Simulation summary

We ran PBEsol on HSE06 geometries on interstitial H next to interstitial O in α-Al2O3 (R-3c) (charge 0, spin 1/2, about C1 symmetry, nucleus: Al with 6 O at 1.82 to 2.04 Å, 2.31 Å from the atom with the most spin) (remark: this charge is never the stable one; the isotropic part lacks core polarization) and found that its isotropic ²⁷Al hyperfine coupling a is -8.89 MHz and its axial ²⁷Al hyperfine coupling b (A∥ = a + 2b) is 0.92 MHz.
We ran PBEsol on HSE06 geometries on C on N's site next to a vacancy of Al in wurtzite AlN (P63mc) (charge -1, spin 1/2, about Cs symmetry, nucleus: Al with 4 N at 1.87 to 1.89 Å, 1.87 Å from the atom with the most spin, mean of 2 alike) (remark: this charge is never the stable one; the isotropic part lacks core polarization) and found that its isotropic ²⁷Al hyperfine coupling a is -21.9 MHz and its axial ²⁷Al hyperfine coupling b (A∥ = a + 2b) is 0.95 MHz.